First-principles data

According to r2SCAN + spin-orbit coupling, MgNiRh4Ga2 in P4/mmm, #123 has a magnetic anisotropy constant K of -0.17 MJ/m³ and a magnetic anisotropy energy (MAE) of -0.12 meV per magnetic atom.
At the r2SCAN + spin-orbit coupling level, Zr2Co2Ir2ZnIn in P-4m2, #115 shows a magnetic anisotropy constant K of -5.84 MJ/m³ and a magnetic anisotropy energy (MAE) of -2.3 meV per magnetic atom.
At the r2SCAN + spin-orbit coupling level, Hf2MnFe in P4/mmm, #123 shows a magnetic anisotropy constant K of -4.96 MJ/m³ and a magnetic anisotropy energy (MAE) of -1.0 meV per magnetic atom.
According to r2SCAN + spin-orbit coupling, MnPt2Sn4 in R-3m, #166 has a magnetic anisotropy constant K of -0.087 MJ/m³ and a magnetic anisotropy energy (MAE) of -0.082 meV per magnetic atom.
At the r2SCAN + spin-orbit coupling level, K2FeF6 in C2/m, #12 shows a magnetic anisotropy constant K of 1.24 MJ/m³, a magnetic anisotropy energy (MAE) of 0.98 meV per magnetic atom, a μ₀H_a of 8.4 T, a magnetic hardness parameter of 3.39 and a BH_max limit of 27 kJ/m³.
At the r2SCAN + spin-orbit coupling level, Sr6BiFe(BO3)6 in R-3, #148 shows a magnetic anisotropy constant K of 0.026 MJ/m³ and a magnetic anisotropy energy (MAE) of 0.064 meV per magnetic atom.
At the r2SCAN + spin-orbit coupling level, Ti4MoCo3 in P4/mmm shows a magnetic anisotropy constant K of 0.068 MJ/m³ and a magnetic anisotropy energy (MAE) of 0.016 meV per magnetic atom.
At the r2SCAN + spin-orbit coupling level, Ba4Mn2O7 in Cmce, #64 shows a magnetic anisotropy constant K of 0.077 MJ/m³ and a magnetic anisotropy energy (MAE) of 0.051 meV per magnetic atom.
According to r2SCAN + spin-orbit coupling, InV4Te8 in F-43m, #216 has a magnetic anisotropy constant K of -1.15 MJ/m³ and a magnetic anisotropy energy (MAE) of -0.64 meV per magnetic atom.
According to r2SCAN + spin-orbit coupling, TaVRh2 in P4/mmm, #123 has a magnetic anisotropy constant K of 0.28 MJ/m³ and a magnetic anisotropy energy (MAE) of 0.10 meV per magnetic atom.
At the r2SCAN + spin-orbit coupling level, MnRh2Zn in P4/mmm, #123 shows a magnetic anisotropy constant K of 0.10 MJ/m³ and a magnetic anisotropy energy (MAE) of 0.034 meV per magnetic atom.
According to r2SCAN + spin-orbit coupling, TiCr3Ga2C2 in P3m1, #156 has a magnetic anisotropy constant K of -0.079 MJ/m³ and a magnetic anisotropy energy (MAE) of -0.016 meV per magnetic atom.
According to r2SCAN + spin-orbit coupling, MnFe3P2 in Pmc21, #26 has a magnetic anisotropy constant K of 0.066 MJ/m³ and a magnetic anisotropy energy (MAE) of 0.0070 meV per magnetic atom.
According to r2SCAN + spin-orbit coupling, GdOAt in P4/nmm has a magnetic anisotropy constant K of -0.41 MJ/m³ and a magnetic anisotropy energy (MAE) of -0.19 meV per magnetic atom.
At the r2SCAN + spin-orbit coupling level, Ti2MnCo in Fm-3m, #225 shows a magnetic anisotropy constant K of 0.015 MJ/m³ and a magnetic anisotropy energy (MAE) of 0.0047 meV per magnetic atom.
At the r2SCAN + spin-orbit coupling level, Ti4CoNi in P4/mmm, #123 shows a magnetic anisotropy constant K of -0.043 MJ/m³ and a magnetic anisotropy energy (MAE) of -0.023 meV per magnetic atom.